Simulation summary

| compound | space group | functional | result |
|---|---|---|---|
| tetragonal nickel zinc arsenide Ni7ZnAs2 | I4/mmm | r²SCAN | average Bader charge of Ni 0.02 e; average Bader charge of Zn 0.31 e; average Bader charge of As -0.24 e |
| monoclinic C19H12O2S2 | C2/c | r²SCAN+rVV10 | average Bader charge of C 0.04 e; average Bader charge of H 0.08 e; average Bader charge of O -1.21 e; average Bader charge of S 0.33 e |
| Pt5Ag | P4/mmm | r²SCAN | average Bader charge of Pt -0.05 e; average Bader charge of Ag 0.24 e |
| Mg2CoZn | Imm2 | r²SCAN | average Bader charge of Mg 1.51 e; average Bader charge of Co -1.70 e; average Bader charge of Zn -1.32 e |
| rhombohedral rubidium barium plutonium oxide Rb4BaPu3O12 | R-3 | r²SCAN+U | average Bader charge of Rb 0.86 e; average Bader charge of Ba 1.63 e; average Bader charge of Pu 2.68 e; average Bader charge of O -1.09 e |
| monoclinic lanthanum rhodium indium germanide La4RhInGe4 | C2/m | r²SCAN | average Bader charge of La 1.37 e; average Bader charge of Rh -0.87 e; average Bader charge of In -0.43 e; average Bader charge of Ge -1.05 e |
| triclinic lithium nickel tin oxide Li5Ni3Sn2O10 | P-1 | r²SCAN+U | average Bader charge of Li 0.90 e; average Bader charge of Ni 1.33 e; average Bader charge of Sn 2.50 e; average Bader charge of O -1.35 e |
| BaPd8P2 | C2/m | r²SCAN | average Bader charge of Ba 1.29 e; average Bader charge of Pd -0.15 e; average Bader charge of P -0.03 e |
| hexagonal titanium beryllium antimonide Ti6BeSb2 | P-62m | r²SCAN | average Bader charge of Ti 0.88 e; average Bader charge of Be -1.64 e; average Bader charge of Sb -1.82 e |
| monoclinic lanthanum cobalt carbide LaCoC2 | Cc | r²SCAN | average Bader charge of La 1.68 e; average Bader charge of Co 0.15 e; average Bader charge of C -0.91 e |
| NiCuGa2 | Pnma | r²SCAN | average Bader charge of Ni -0.36 e; average Bader charge of Cu -0.15 e; average Bader charge of Ga 0.25 e |
| LaPtSn3 | P21/m | r²SCAN | average Bader charge of La 1.52 e; average Bader charge of Pt -1.40 e; average Bader charge of Sn -0.04 e |